Computed values

According to r2SCAN, MnRu$_{2}$Al$_{5}$ (I4/mmm) (remark: doubtful: it includes the strain energy of another functional's geometry) has a heat of formation of -0.57 eV atom⁻¹.
According to HSE06, Mg3SeS2 (Pm) has a heat of formation of -1.50 eV atom⁻¹.